{"formula": "adsorbate-free wurtzite-type ZnO(10-10)", "case": "surface O atom (bonded to 2 Zn, and to Mo of the adsorbate; 0.1 Å above the adsorbate-free surface's top heavy atom; one of 2 alike) beside reacted MoO2Cl2 (split into ClMoO2 (on O and Zn) and Cl (on Zn)), surface concentration Γ = 0.75 nm⁻²", "xc": "HSE06 ΔSCF on r2SCAN+rVV10 geometries", "remark": "its lab check passed, but had no case like this; other products may be lower", "BE(O 1s) relative to E_vac of the surface prior to adsorption (single-line experimental calibration) [eV]": 535.37, "oxygen 1s core-electron binding energy shift (ΔCEBE) from the same level in the substrate [eV]": 0.00}
{"formula": "α-cristobalite SiO2(101) with 4.9 single silanols per nm²", "case": "surface O atom (bonded to Si, and to Zr of the adsorbate; 0.4 Å below the adsorbate-free surface's top heavy atom) beside the adsorbed product of the step O-Zr(NEtMe)3* + O3 → O-Zr(NEtMe)2(NMeCHMe-OOOH)* (earlier: Zr(NEtMe)4 binds at O-H and loses NEtMe as HNEtMe), coverage 0.61 per nm²", "xc": "r2SCAN ΔSCF on r2SCAN+rVV10 geometries", "remark": "its lab check passed, but had no case like this; the product may have lower forms", "BE(O 1s) relative to E_vac of the surface prior to adsorption (single-line experimental calibration) [eV]": 536.11, "oxygen 1s core-electron binding energy shift (ΔCEBE) from the same level in the substrate [eV]": -1.86, "O 1s CLS in the initial-state approximation, relative to the substrate peak [eV]": -1.09, "final-state contribution to the O 1s core-level shift relative to the substrate peak [eV]": -0.77}